First-principles data

- monoclinic Al2S2ClBr (space group Cm, no. 8), +2.4% (010) biaxial strain: HSE06+BSE binding energy E_bind of the lowest momentum-direct exciton 0.911 eV, n_BSE(589 nm) 1.999
- orthorhombic zinc metavanadate (space group Amm2, no. 38), P = 2 GPa: HSE06+BSE binding energy E_bind of the lowest momentum-direct exciton 1.274 eV, energy of the lowest optically active exciton 2.261 eV
- BaCF (space group C2/m), -1.2% biaxial strain in the (001) plane: HSE06+BSE binding energy E_bind of the lowest momentum-direct exciton 1.296 eV, energy of the lowest optically active exciton 4.138 eV, n_BSE(589 nm) 1.781
- monoclinic CsK2Rb2F5 (space group C2/m, no. 12), -3% [001] uniaxial strain, lateral dimensions fixed: HSE06+BSE binding energy E_bind of the lowest momentum-direct exciton 1.267 eV, energy of the lowest optically active exciton 6.634 eV, n_BSE(589 nm) 1.506
- rhombohedral magnesium carbodiimide (space group R-3m, no. 166), +1.5% (0001) biaxial strain: HSE06+BSE binding energy E_bind of the lowest momentum-direct exciton 1.270 eV, n_BSE(589 nm) 1.923
- orthorhombic Ba3Ti2O7 (space group Fmm2, no. 42), P = 7.5 GPa: HSE06+BSE binding energy E_bind of the lowest momentum-direct exciton 0.438 eV, energy of the lowest optically active exciton 3.038 eV, n_BSE(589 nm) 2.366
- trigonal PbSiTeO6 (space group P312, no. 149), lattice fixed to that of PbGeTeO6: HSE06+BSE binding energy E_bind of the lowest momentum-direct exciton 0.371 eV, energy of the lowest optically active exciton 3.202 eV, n_BSE(589 nm) 2.132
- hexagonal KBrF2 (space group P63/mmc, no. 194): HSE06+BSE binding energy E_bind of the lowest momentum-direct exciton 3.691 eV
- monoclinic calcium dioxide (space group C2/c, no. 15): HSE06+BSE binding energy E_bind of the lowest momentum-direct exciton 2.390 eV, energy of the lowest optically active exciton 4.600 eV, n_BSE(589 nm) 1.817 [expt.: CaO2 (tetragonal, I4/mmm): refractive index 1.895 (at 589 nm)]
- rhombohedral KClF6 (space group R-3, no. 148), +2.25% uniaxial strain parallel to [11-20]: HSE06+BSE binding energy E_bind of the lowest momentum-direct exciton 2.803 eV, energy of the lowest optically active exciton 2.499 eV
- trigonal RbCaSbI6 (space group P312, no. 149): HSE06+BSE binding energy E_bind of the lowest momentum-direct exciton 0.761 eV, energy of the lowest optically active exciton 2.470 eV
- orthorhombic tridymite (silicon(IV) oxide) (space group C2221, no. 20), +1% (100) biaxial strain: HSE06+BSE binding energy E_bind of the lowest momentum-direct exciton 1.381 eV, n_BSE(589 nm) 1.531 [expt.: unstrained SiO2 (quartz, P3121): refractive index 1.55 (rounded); unstrained SiO2 (α-quartz, P3121): exciton binding energy 0.6 eV (single crystal, approximate, absorption edge minus first exciton peak)]
- trigonal CsNaSeF6 (space group P312, no. 149), +2% (0001) biaxial strain: HSE06+BSE binding energy E_bind of the lowest momentum-direct exciton 2.447 eV, energy of the lowest optically active exciton 3.359 eV, n_BSE(589 nm) 1.627
- hexagonal K2HfH6 (space group P-62m, no. 189), +1% (0001) biaxial strain: HSE06+BSE binding energy E_bind of the lowest momentum-direct exciton 1.079 eV, energy of the lowest optically active exciton 4.157 eV, n_BSE(589 nm) 2.160
- monoclinic K4H2ClBr (space group P2/m, no. 10), P = 6 GPa: HSE06+BSE binding energy E_bind of the lowest momentum-direct exciton 1.026 eV, energy of the lowest optically active exciton 4.402 eV, n_BSE(589 nm) 1.847
- beta-beryllium monoxide, -2% uniaxial strain parallel to [110]: HSE06+BSE binding energy E_bind of the lowest momentum-direct exciton 0.691 eV, energy of the lowest optically active exciton 8.571 eV, n_BSE(589 nm) 1.753 [expt.: unstrained BeO (P63mc): refractive index 1.724 (at 589 nm); unstrained BeO (wurtzite, P63mc): exciton binding energy 175 meV]
- rhombohedral BaSeSO6 (space group R3, no. 146), +0.8% (0001) biaxial strain: HSE06+BSE binding energy E_bind of the lowest momentum-direct exciton 2.838 eV, energy of the lowest optically active exciton 3.616 eV, n_BSE(589 nm) 1.657
- double perovskite strontium aluminum niobate, +1.6% [110] uniaxial strain, lateral dimensions fixed: HSE06+BSE binding energy E_bind of the lowest momentum-direct exciton 0.719 eV, n_BSE(589 nm) 2.198
- CsKH2S2 (space group Pm), +1% biaxial strain in the (100) plane: G0W0+BSE binding energy E_bind of the lowest momentum-direct exciton 0.795 eV, energy of the lowest optically active exciton 4.943 eV, n_BSE(589 nm) 1.740
- tetragonal LaLuNb2O8 (space group I-4, no. 82): HSE06+BSE (remark: doubtful) binding energy E_bind of the lowest momentum-direct exciton 0.880 eV, energy of the lowest optically active exciton 5.047 eV, n_BSE(589 nm) 2.195
- orthorhombic hafnium(IV) oxide (space group Pmn21, no. 31), [100]–[010] shear strain: +1.12%: G0W0+BSE binding energy E_bind of the lowest momentum-direct exciton 0.595 eV, energy of the lowest optically active exciton 5.527 eV, n_BSE(589 nm) 2.208 [expt.: unstrained HfO2 (phase not stated): refractive index 1.95 (infrared)]
- rhombohedral CsSr2O6I (space group R3, no. 146): HSE06+BSE binding energy E_bind of the lowest momentum-direct exciton 1.723 eV
- trigonal lanthanum yttriate (space group P3m1, no. 156), -0.75% (0001) biaxial strain: HSE06+BSE (remark: doubtful) binding energy E_bind of the lowest momentum-direct exciton 0.655 eV, energy of the lowest optically active exciton 5.303 eV, n_BSE(589 nm) 2.195
- β-lutetium disilicate, +3% (100) biaxial strain: HSE06+BSE (remark: doubtful) binding energy E_bind of the lowest momentum-direct exciton 0.839 eV, energy of the lowest optically active exciton 5.592 eV, n_BSE(589 nm) 1.842 [expt.: Lu2Si2O7 (C2/m): refractive index 1.74 (Ce-doped)]
- h-BN (space group P63/mmc), +3.6% uniaxial strain along [1-100]: G0W0+BSE binding energy E_bind of the lowest momentum-direct exciton 0.764 eV, energy of the lowest optically active exciton 5.957 eV, n_BSE(589 nm) 2.087 [expt.: unstrained BN (hBN, P63/mmc): exciton binding energy 149 meV (single crystal, optical absorption and cathodoluminescence); unstrained BN (hexagonal, P63/mmc): refractive index 1.8]
- tetragonal Lu2CrO6 (space group I-42m, no. 121), [110]–[001] shear strain: +4.5%: HSE06+BSE (remark: doubtful) binding energy E_bind of the lowest momentum-direct exciton 1.666 eV, energy of the lowest optically active exciton 3.254 eV
- monoclinic AlBN2 (space group Cm, no. 8): HSE06+BSE binding energy E_bind of the lowest momentum-direct exciton 0.404 eV, energy of the lowest optically active exciton 4.409 eV, n_BSE(589 nm) 2.327
- reidite (zirconium(IV) silicate): HSE06+BSE binding energy E_bind of the lowest momentum-direct exciton 0.787 eV, energy of the lowest optically active exciton 5.345 eV, n_BSE(589 nm) 2.115 [expt.: ZrSiO4 (zircon): refractive index 1.923 (at 589 nm, birefringent)]
- tetragonal selenious anhydride (space group P42/mbc, no. 135): G0W0+BSE binding energy E_bind of the lowest momentum-direct exciton 1.019 eV, energy of the lowest optically active exciton 4.928 eV, n_BSE(589 nm) 2.088 [expt.: refractive index 1.76 (at 589 nm)]
- AlVO4 (space group Cmcm): HSE06+BSE binding energy E_bind of the lowest momentum-direct exciton 1.284 eV, energy of the lowest optically active exciton 3.414 eV, n_BSE(589 nm) 2.107
- cubic strontium dichloride: G0W0+BSE binding energy E_bind of the lowest momentum-direct exciton 0.764 eV, n_BSE(589 nm) 1.775 [expt.: refractive index 1.6]
- RbCsMgCl4 (space group I4mm): HSE06+BSE binding energy E_bind of the lowest momentum-direct exciton 0.860 eV, energy of the lowest optically active exciton 5.545 eV, n_BSE(589 nm) 1.763